GeO₄Sn (space group #65) was studied in DFT (r2SCAN), where its bulk modulus B equals 230 GPa.

the barium strontium zirconium oxide BaSrZr₂O₆ (space group #160) was studied in rigid-ion Morse (force field) (remark: doubtful), where its bulk modulus B equals 181 GPa.